Calculated properties

Formula & Symmetry & Case & Theory & Remark & Surface formation energy [J/m2] \\
\hline
Sr-Rh-Sn compound SrRh$_{2}$Sn$_{2}$ & P4/nmm, tetragonal & (100) facet, t$_{film}$ = 4.5 Å & GGA-PBEsol & - & 1.0 \\
HfTiMnRh & P4mm & (110) surface, 10.9 Å film & PET-OMat-S (machine-learned potential) & - & 2.1 \\
BaCuSn & C2/m & (110) surface, 8.3 Å film & r²SCAN & doubtful: this method may have relaxed the cell to another structure than the given one & 0.8 \\
K3Na2I5 & Immm & (010) surface, 3.4 Å film & GAM & doubtful: it includes the strain energy of another functional's geometry & 0.1 \\
CoGa2 & I4/mmm & (100) surface, 7.9 Å film & r²SCAN+rVV10 & - & 1.7 \\
Mo-Rh-Pt compound MoRh$_{4}$Pt$_{4}$ & I4/mmm, tetragonal & (100) facet, t$_{film}$ = 16.3 Å & r²SCAN+SOC & doubtful: it includes the strain energy of another functional's geometry & 2.5 \\
Ba2PtPdGa6 & R-3m & (11-20) surface, 6.5 Å film & HSE & doubtful: it includes the strain energy of another functional's geometry & 0.8 \\
Fe$_{6}$AlSi$_{5}$ (iron aluminum silicide) & Immm, orthorhombic & (001) facet, t$_{film}$ = 11.7 Å & LDA & doubtful: it includes the strain energy of another functional's geometry & 2.7 \\
NbRu2NiAl2 & Amm2 & (010) surface, 8.4 Å film & HSE & doubtful: it includes the strain energy of another functional's geometry & 2.2 \\
ordered TaW$_{0.5}$Mo$_{0.5}$P$_{2}$(11$\bar{2}$0) slab & P$\bar{6}$m2, hexagonal & t$_{film}$ = 8.1 Å & r²SCAN+rVV10 & - & 2.9 \\
Mg-Hf-Pt-Pd compound MgHfPtPd & F$\bar{4}$3m, cubic & (110) facet, t$_{film}$ = 11.4 Å & r²SCAN & - & 1.5 \\
ScBiSe (scandium bismuth selenide) & P4/nmm, tetragonal & (110) facet, t$_{film}$ = 10.8 Å & PET-OMAD-S (machine-learned potential) & - & 0.4 \\